{"compound": "CaY2ZrAs4", "space_group": "P2/m", "system": "neutral Ca-on-Zr antisite, 32-atom cell, from the pure elements", "method": "DFT-r2SCAN", "formation energy E_f [eV]": 0.9}
{"compound": "platinum palladium phosphide PtPd₃P", "space_group": "C2/m", "system": "silver substituting for platinum (Ag_Pt), 1 in every 6 substituted", "method": "DFT-r2SCAN", "a [Å]": 7.915, "unit cell dimension b [Å]": 7.784, "cell length c [Å]": 5.312, "average nearest-neighbor distance at the 2-coordinate dopant site [Å]": 2.613, "volumetric strain based on volume per atom [%]": 0.568}
{"compound": "intermetallic EuGa", "space_group": "C2/m", "system": "(001) slab, 5.2 Å thick layer", "method": "PET-OMat-S (machine-learned potential)", "surface formation energy [J/m2]": 0.5}
{"compound": "intermetallic PuRh₃", "space_group": "Pm3̄m", "system": "(111) slab, 6.8 Å thick layer", "method": "DFT-PBEsol", "D(E) averaged from about 0.2 eV below to about 0.2 eV above EF [states/eV per atom]": 4.138}
{"compound": "Hf₃S₆Se₂Zr", "space_group": "P3m1", "system": "neutral sulfur vacancy (V_S) (site 3 of 6), simulation box of 48 atoms", "method": "r2SCAN+D3(BJ)", "average outward relaxation of the first-neighbor shell around the defect [Å]": 0.071, "max. displacement of host atoms [Å]": 0.073}
{"compound": "magnesium zinc oxide Mg₂ZnO₃", "space_group": "Cmc2₁", "system": "(110) slab, 9.8 Å thick layer", "method": "DFT-PBEsol", "valence band maximum below the vacuum level [eV]": 6.0}
{"compound": "intermetallic TaPt₅", "space_group": "C2/m", "system": "(100) slab, 12.6 Å thick layer", "method": "DFT-PBEsol", "workfunction [eV]": 5.2}
{"compound": "lanthanum yttrium bismuth antimonide La₃YBi₂Sb₂", "space_group": "Cmmm", "method": "DFT-HSE06", "D(E) averaged from about 0.4 eV below to about 0.4 eV above EF [states/eV per atom]": 0.093}
{"compound": "barium magnesium fluoride BaMgF₄", "space_group": "Cmcm", "system": "gold substituting for magnesium (Au_Mg), 1 in every 4 substituted", "method": "DFT-r2SCAN", "calculated energy gap between occupied and unoccupied states [eV]": 1.546}
{"compound": "Tl2MnSnTe4", "space_group": "I-42m", "method": "B3LYP", "remark": "not the ground state", "calculated widest band gap in the vicinity of the Fermi level [eV]": 1.466, "calculated energy gap between occupied and unoccupied states [eV]": 1.466, "maximum site-projected spin moment [Bohr magnetons]": 4.431}
{"compound": "intermetallic PtAg", "system": "(110) surface slab, ≈8-Å-thick layer, film plane {100} in the underlying cubic frame, outermost Ag exchanged for Cd", "method": "DFT-HSE06", "calculated bandgap [eV]": 0.0}
{"compound": "Ti6PdIn", "space_group": "Pm-3", "system": "neutral In vacancy, 32-atom cell", "method": "r2SCAN+SOC", "D(E) averaged from about 0.4 eV below to about 0.4 eV above EF [states/eV per atom]": 1.263}
{"compound": "IORb₃", "space_group": "Pm3̄m", "system": "tellurium substituting for iodine (Te_I), 1 in every 7 substituted", "method": "DD-r2SCANH", "calculated energy gap between occupied and unoccupied states [eV]": 1.906, "total spin magnetic moment of the cell [Bohr magnetons]": 1, "maximum site-projected spin moment [Bohr magnetons]": 0.911}
{"compound": "intermetallic ZrIrCuAl", "space_group": "F4̄3m", "system": "(110) slab, 8.9 Å thick layer", "method": "DFT-HSE06", "remark": "doubtful: it includes the strain energy of another functional's geometry", "surface formation energy [J/m2]": 1.7}
{"compound": "scandium indium aluminum nitride Sc₂InAlN₄", "space_group": "P4/mmm", "system": "(110) slab, 8.9 Å thick layer", "method": "DFT-PBEsol", "calculated bandgap [eV]": 0.5}
{"compound": "AgLaOSe", "space_group": "P4/nmm", "system": "neutral helium interstitial defect (Heᵢ), vs. pure elements, 32 atoms/cell", "method": "DFT-HSE06", "remark": "doubtful: it includes the strain energy of another functional's geometry", "formation energy E_f [eV]": 1.0}